[HSE06] alpha-quartz silicon dioxide [P3₂21], complex formed by a Zr substitutional on Si and a vacancy on the O sublattice: pairing energy (energy released on pairing) for Fermi level in the middle of the gap = 0.06 eV, pairing energy (energy released on pairing) for Fermi level at the conduction band minimum = 0.76 eV, pairing energy (energy released on pairing) for neutral defects = 0.06 eV
[PBE0] α-Al2O3 [R-3c], Ga on Al's site next to a vacancy of O: pairing energy (energy released on pairing) for (Ga_Al-V_O)⁺² formed from Ga_Al⁰ + V_O⁺² = 0.23 eV, pairing energy (energy released on pairing) for (Ga_Al-V_O)⁰ formed from Ga_Al⁰ + V_O⁰ = 1.29 eV, pairing energy (energy released on pairing) for (Ga_Al-V_O)⁻¹ formed from Ga_Al⁻¹ + V_O⁰ = 1.92 eV
[HSE06] monoclinic zirconium oxide, complex formed by a C substitutional on O and a Mg substitutional on Zr: pairing energy (energy released on pairing) for (C_O-Mg_Zr)⁰ formed from C_O⁺² + Mg_Zr⁻² = 1.76 eV, pairing energy (energy released on pairing) for (C_O-Mg_Zr)⁻² formed from C_O⁰ + Mg_Zr⁻² = 0.38 eV, pairing energy (energy released on pairing) for (C_O-Mg_Zr)⁻⁴ formed from C_O⁻² + Mg_Zr⁻² = -1.26 eV
[r²SCAN] silicon, complex formed by a substitutional Sn dopant and O in an interstitial position: pairing energy (energy released on pairing) for (Sn_Si-Oᵢ)⁰ formed from Sn_Si⁰ + Oᵢ⁰ = -0.12 eV
[PBE0] monoclinic HfO2 [P21/c], Zr on Hf's site next to interstitial F (remark: Zr_Hf–F_i can rearrange into a lower defect; F_i can rearrange into a lower defect): pairing energy (energy released on pairing) for (Zr_Hf-Fᵢ)⁻¹ formed from Zr_Hf⁰ + Fᵢ⁻¹ = 0.06 eV
[HSE06] 4H-silicon carbide, complex formed by a Mg substitutional on Si and a C self-interstitial (remark: Mg_Si–C_i can rearrange into a lower defect): pairing energy (energy released on pairing) for Fermi level in the middle of the gap = 2.21 eV, pairing energy (energy released on pairing) for Fermi level at the conduction band minimum = 0.00 eV, pairing energy (energy released on pairing) for neutral defects = 3.51 eV
[HSE06] wurtzite AlN [P63mc], S on N's site next to Zn on Al's site: pairing energy (energy released on pairing) for (S_N-Zn_Al)⁺¹ formed from S_N⁺¹ + Zn_Al⁰ = 0.45 eV, pairing energy (energy released on pairing) for (S_N-Zn_Al)⁰ formed from S_N⁺¹ + Zn_Al⁻¹ = 1.02 eV
[r²SCAN] gallium(III) nitride, complex formed by a C substitutional on Ga and a Li substitutional on Ga (remark: the host may rearrange around C_Ga–Li_Ga(+2)): pairing energy (energy released on pairing) for (C_Ga-Li_Ga)⁺² formed from C_Ga⁺² + Li_Ga⁰ = 1.23 eV
[HSE06] c-indium sesquioxide, complex formed by a C substitutional on O and a Zn substitutional on In (remark: the host may rearrange around C_O(+4)): pairing energy (energy released on pairing) for (C_O-Zn_In)⁺³ formed from C_O⁺⁴ + Zn_In⁻¹ = 2.65 eV
[HSE06] beta-silicon nitride, complex formed by a Mg substitutional on Si and a Ti substitutional on Si: pairing energy (energy released on pairing) for Fermi level in the middle of the gap = 0.18 eV, pairing energy (energy released on pairing) for neutral defects = 0.63 eV
[HSE06] cubic diamond (carbon), complex formed by a substitutional Mg dopant and a substitutional P dopant: pairing energy (energy released on pairing) for Fermi level at the valence band maximum = 0.27 eV, pairing energy (energy released on pairing) for Fermi level in the middle of the gap = 1.50 eV, pairing energy (energy released on pairing) for Fermi level at the conduction band minimum = 0.93 eV, pairing energy (energy released on pairing) for neutral defects = 4.21 eV
[HSE06] monoclinic gallia, complex formed by an In substitutional on Ga and a Ti substitutional on Ga: pairing energy (energy released on pairing) for Fermi level at the host's own trapped hole's level = 0.03 eV, pairing energy (energy released on pairing) for Fermi level in the middle of the gap = 0.03 eV, pairing energy (energy released on pairing) for Fermi level at the conduction band minimum = 0.01 eV, pairing energy (energy released on pairing) for neutral defects = 0.01 eV
[HSE06] HZO [Pc], complex formed by a Si substitutional on Hf and H in an interstitial position, an ordered alloy: pairing energy (energy released on pairing) for Fermi level at the host's own trapped hole's level = 0.06 eV, pairing energy (energy released on pairing) for Fermi level in the middle of the gap = 0.75 eV, pairing energy (energy released on pairing) for neutral defects = 1.16 eV
[r²SCAN] cubic Y2O3 [Ia-3], Si on Y's site next to interstitial H (remark: Si_Y–H_i(-2) has rearranged away from the named sites): pairing energy (energy released on pairing) for (Si_Y-Hᵢ)⁻² formed from Si_Y⁻¹ + Hᵢ⁻¹ = -0.25 eV